## Li2ZnGeSe4 [Pc], ion: Li, by: vacancy, directions: 1
a learned potential (on structures that it relaxed and DFT didn't) results
Em(V_Li) along the lowest-barrier path (MLIP): 0.47 eV

## Li₄SiO₄ [Cmcm], ion: Li, by: vacancy, directions: 1
a learned potential (on structures that it relaxed and DFT didn't) results
Em(V_Li) along the lowest-barrier path (MLIP): 0.28 eV

## Li₁₄Si₃O₁₃ [C2], ion: Li, by: vacancy, directions: 1
a learned potential (on structures that it relaxed and DFT didn't) results
Em(V_Li) along the lowest-barrier path (MLIP): 0.37 eV

## Li₄SnS₄ [C2/c], ion: Li, by: vacancy, directions: 1
a learned potential (on structures that it relaxed and DFT didn't) results
Em(V_Li) along the lowest-barrier path (MLIP): 0.19 eV

## Li₄GeO₄ [Cmcm], ion: Li, by: vacancy, directions: 1
a learned potential (on structures that it relaxed and DFT didn't) results
Em(V_Li) along the lowest-barrier path (MLIP): 0.45 eV

## cubic Li₂S, ion: Li, by: vacancy, directions: 1
a learned potential (on structures that it relaxed and DFT didn't) results
Em(V_Li) along the lowest-barrier path (MLIP): 0.31 eV